First-principles data

Q: What does rev-vdW-DF2 give for the reaction SiCH3* + H* → CH4* + Si* on Mo(110) (remark: not checked against measurements)?
A: The reaction energy (each species adsorbed separately) is 0.77 eV.

Q: What does r2SCAN+rVV10//rev-vdW-DF2 give for Ru(OH)* → RuO* + H* on Ru(10-11) (remark: this method puts whole depositions too far uphill)?
A: The reaction energy (each species adsorbed separately) is -0.25 eV.